Computed values

| compound | space group | system | method | remark | result |
|---|---|---|---|---|---|
| ZrCo3Si2 | C2/m | - | HISS | - | density of states within about 0.4 eV of the Fermi level 0.333 states/eV per atom |
| Ca5Mg4Y | P4/mmm | - | DFT-PBEsol | - | lowest optical phonon at the zone centre (negative if imaginary) 49.87 cm⁻¹ |
| Cd2Zn2SSe3 | Amm2 | neutral Zn vacancy (next to 4 Se), 32-atom cell | BEEF-vdW | doubtful: the moment doesn't fit the electron count, so bands are partly filled on this k-mesh | net spin moment of the cell 1.091 μB; largest spin moment on one atom 0.169 μB |
| Ag3CuAl2 | - | (110)-oriented film, ca. 9 Å thick, in the ordered crystal's own setting, outermost Ag sites occupied by Au | DFT-PBEsol | - | mean distance to the nearest neighbour 2.584 Å; height between the outermost atoms 6.792 Å; distance from a replaced site to the nearest atom of the rest of the film 2.553 Å |
| MgLa2Sn8 | P4/mmm | neutral Sn vacancy (site 2 of 3), 33-atom cell, from the pure elements | BEEF-vdW | doubtful: it includes the strain energy of another functional's geometry | formation energy 1.00 eV |
| Cd2Zn4S3Se3 | P3m1, trigonal | P_S (site 1 of 3), 1 out of 12 | AM05 | - | calculated widest gap near the Fermi level 0.912 eV; calculated gap between filled and empty levels 0.000 eV |
| Cd3HgSSe3 | Amm2, orthorhombic | - | B1WC | - | calculated band gap 1.01 eV |
| La2InBi5 | Cmmm, orthorhombic | Ag_In, 1 out of 4 | DFT-r2SCAN | doubtful | substitution energy 0.24 eV |